Within r²SCAN, LiTaS3 (Pnma) (+3% biaxial strain in the (010) plane) is found to have a lattice parameter along the a axis of 6.258 Å, a b lattice parameter of 11.00 Å, a c-axis lattice parameter of 5.909 Å, a theoretical density of 4.637 g/cm3, a ⟨d$_{NN}$⟩ of 2.339 Å and a distance from lithium to the closest atom in its first coordination shell of 2.563 Å.

Within r²SCAN+D3(BJ), tetragonal iron tetrachloride (FeCl$_{4}$) (I-42m) is found to have a lattice parameter along the a axis of 5.069 Å, a c-axis lattice parameter of 10.02 Å, a theoretical density of 2.550 g/cm3 and a ⟨d$_{NN}$⟩ of 2.132 Å.

Within r²SCAN, orthorhombic Ca$_{2}$CoCuO$_{4}$ (Cmmm) (remark: doubtful) is found to have a lattice parameter along the a axis of 6.421 Å, a b lattice parameter of 9.434 Å, a c-axis lattice parameter of 3.141 Å, a theoretical density of 4.654 g/cm3 and a ⟨d$_{NN}$⟩ of 2.059 Å.

Experiment gives BaSi2 (SrSi2 type, P4332) at ambient pressure a = 6.715 Å. Experiment gives BaSi2 (orthorhombic BaSi2 type, Pnma) at ambient pressure a density of 3.68 g/cm³. cubic barium disilicide (BaSi$_{2}$) (P4$_{3}$32) (at 4.5 GPa) was studied in HSE06, where its lattice parameter along the a axis equals 6.563 Å, its theoretical density equals 4.547 g/cm3, its ⟨d$_{NN}$⟩ equals 2.693 Å, its distance from barium to the closest atom in its first coordination shell equals 3.301 Å, its distance from barium to the furthest atom in its first coordination sphere equals 3.336 Å and its ΔV/V$_{0}$ equals -6.475 %.